Calculated properties

* Hf$_{2}$TiC$_{3}$ (P$\bar{3}$m1, #164), B replacing C (next to 3 Hf and 3 Ti), 1 in 12: PW91 (remark: doubtful: it includes the strain energy of another functional's geometry) substitutional energy 1.13 eV
* Zn$_{4}$SnSiO$_{8}$ (F$\bar{4}$3m, #216), H replacing O (1-fold site), 1 in 32: r2SCAN+rVV10 (remark: doubtful: it includes the strain energy of another functional's geometry) substitutional energy 4.97 eV
* GaSe (P-6m2), Cd substituting for Ga (site 1 of 2), 1 in 16: DFT-LDA substitutional energy 1.12 eV
* WMoSi$_{4}$ (P2, #3), Ga replacing Si (site 4 of 8), 1 in 24: rev-vdW-DF2 (remark: doubtful: it includes the strain energy of another functional's geometry) substitutional energy -0.03 eV
* NbTiAl10 (P312), Zn substituting for Al (site 2 of 5), 1 in 30: MACE-MPA-0 (machine-learned potential) substitutional energy 0.42 eV
* Cd$_{3}$S$_{2}$Se (C2, #5), Bi replacing Se, 1 in 4: PBE+D3(BJ) (remark: doubtful: it includes the strain energy of another functional's geometry) substitutional energy 2.34 eV
* fcc copper, substitutional Au atom, 1 in 27: DFT (PBE) (remark: doubtful: it includes the strain energy of another functional's geometry) substitutional energy -0.05 eV
* GeSi$_{11}$ (P3m1, #156), Sb replacing Ge, 1 in 4: DFT (PBEsol) substitutional energy 0.90 eV
* ZrPtSi$_{2}$ (Pmn2$_{1}$, #31), Ir replacing Pt, 1 in 8: DFT (PBEsol) substitutional energy -0.06 eV
* In$_{5}$AlAs$_{6}$ (P1, #1), Zn replacing In (site 2 of 5), 1 in 10: SevenNet-l3i5 (machine-learned potential) substitutional energy -0.13 eV
* Y$_{3}$C$_{2}$I (P$\bar{3}$m1, #164), P replacing C, 1 in 8: LAK (remark: doubtful: it includes the strain energy of another functional's geometry) substitutional energy -2.05 eV
* Ga$_{2}$AlAs$_{3}$ (Imm2, #44), Hg replacing Ga, 1 in 10: DFT (PBEsol) substitutional energy 1.46 eV
* Ti4C3N (R-3m), P substituting for N, 1 in 4: DFT (PBEsol) substitutional energy 3.37 eV
* NbMoS$_{4}$ (Cm, #8), Te replacing S (site 3 of 4), 1 in 24: rVV10 substitutional energy 1.22 eV
* AlBSb2 (R3m), Pb substituting for Al, 1 in 7: DFT (PBE) (remark: doubtful: it includes the strain energy of another functional's geometry) substitutional energy 1.69 eV
* InGa3Se2S2 (P3m1), Sn substituting for In, 1 in 4: PET-OMat-S+D3(BJ) (machine-learned potential) substitutional energy 0.66 eV
* GeSi$_{2}$N$_{4}$ (Pm, #6), C replacing N (site 4 of 8), 1 in 16: DFT (PBE) substitutional energy 3.05 eV
* silicon carbide (P3m1, #156), Sb replacing Si (site 3 of 5), 1 in 20: DFT (r2SCAN) (remark: doubtful) substitutional energy 4.94 eV
* SnGe$_{2}$Si$_{3}$N$_{8}$ (Pm, #6), Al replacing Ge (site 1 of 2), 1 in 4: DFT (PBEsol) substitutional energy -1.10 eV
* Ag$_{5}$PS$_{4}$Cl$_{2}$ (Amm2, #38), Sb replacing S (4-fold site), 1 in 12: DFT (PBEsol) substitutional energy 1.61 eV
* Al$_{2}$GaB$_{3}$N$_{3}$P$_{3}$ (P$\bar{6}$2m, #189), Pb replacing Al, 1 in 6: r2SCAN+D3(BJ) (remark: doubtful: it includes the strain energy of another functional's geometry) substitutional energy 4.66 eV
* Sc$_{2}$InAlN$_{4}$ (C2/m, #12), Pb replacing Sc, 1 in 8: DFT-LDA (remark: doubtful: it includes the strain energy of another functional's geometry) substitutional energy 7.91 eV
* InGa$_{3}$S$_{4}$ (P3m1, #156), Cl replacing S (site 3 of 4), 1 in 16: SevenNet-l3i5+D3(BJ) (machine-learned potential) substitutional energy -0.59 eV
* Li$_{2}$AuP (P6$_{3}$/mmc, #194), Zn replacing Li, 1 in 16: PET-OMat-S (machine-learned potential) substitutional energy 1.38 eV